Calculated properties

Calculations on Ni diffusion in bulk bcc W with DFT-r2SCAN (remark: this method missed its lab check) yield a diffusion activation energy Q, including any defect formation of 5.07 eV.
Calculations on the reaction SiHCH3* → SiCH3* + H* on Si-terminated ZrSi2(021) (axes c < a < b) with rev-vdW-DF2 yield a stretched Si-H bond length in the TS geometry (bond breaking) of 2.07 Å, a magnitude of the TS imaginary frequency with the slab atoms held fixed of 708 cm^-1, a q_ads(TS), net Bader charge of -0.38 e and a ZPE correction to Ea,fwd of -0.08 eV.
With HSE06 on r2SCAN geometries, we obtain for a Zn atom (bonded to 3 O; 3.95 Å from the defect) at an O vacancy (charge +2; the missing O was bonded to 2 Ga and 1 Zn; nearest metals Ga at 1.7 Å, Zn at 1.9 Å, Ga at 1.9 Å, Zn at 3.3 Å and In at 3.3 Å) in amorphous oxide with a metal composition of In:Ga:Zn = 1:1:2 (remark: such values missed their lab check; a learned potential made the glass; the structure isn't a minimum in HSE06; includes a lasting rearrangement of the glass) a C_Q(⁶⁷Zn) of 47.5 MHz.
With rev-vdW-DF2, we obtain for the surface reaction SiI2CH3(a) → CH3(a) + SiI2(a) over Si-terminated PtSi(011) (axes b < a < c) (remark: not checked against measurements) a reaction energy at infinite separation of the adsorbed species of -0.33 eV.
Calculations on wurtzite GaN with Li on 4.17% of the cation sites and Zr on 8.33% of the cation sites (stress-free, one quasi-random Ga42Zr4Li2N48 cell, uniform polarization reversal through the layered hexagonal structure) with DFT-r2SCAN (remark: not checked against measurements) yield a polarization switching barrier of 371.2 meV per formula unit, a ΔE between final and initial polarization states, E_final − E_initial, with dopants kept on their original sites of -0.3 meV per formula unit and a Ps along c (ΔP/2) of 128.3 μC cm⁻².
Calculations on a C atom (in C5H9N2, which has no bond to the surface; bonded to H and 2 N) of reacted 1,3-dimethylimidazol-2-ylidene (turned into C5H9N2 (with H from the slab, with no bond to the surface)) on (101) face of alpha-cristobalite SiO2 carrying 4.9 hydroxyls per square nanometre as single silanols (θ = 0.61 nm⁻²) with HSE06 ΔSCF on r2SCAN+rVV10 geometries (remark: not checked against measurements; other products may be lower) yield a core-level C 1s binding-energy shift (relative to C bonded to 2 N in gaseous IMe) of 2.90 eV.
With PW6B95-D3(BJ)//ωB97X-D3(BJ), we obtain for the gas-phase oxidative addition Ir(C2H4)(acac) + H2O → IrH(C2H4)(acac)(OH) (acac: acetylacetonate) (remark: the same calculation in ωB97M-V missed its lab check on transition metals' reaction enthalpies) an enthalpy of reaction at 298 K of -105.8 kJ mol⁻¹.
Calculations on the elementary step CHNH2* → NH2* + CH* on Ni-terminated δ-phase Ni2Si(100) (b < a < c setting) with rev-vdW-DF2 (remark: not checked against measurements) yield a reaction energy at infinite separation of the adsorbed species of -0.32 eV.